Computed values

Task: estimate the B3LYP-D4/C-PCM with no outer waters result for the uncharged aqueous species [Cu(OH)₂(H₂O)₃] (square pyramidal, doublet).
Answer: Cu–OH distance 1.900 angstrom, shortest Cu–O$_{w}$ bond distance 2.128 angstrom and longest Cu–water bond distance 2.382 angstrom